Calculated properties

HfO8Si3 (Cmmm, orthorhombic)
functional: PBEsol
theoretical bandgap energy: 3.11 eV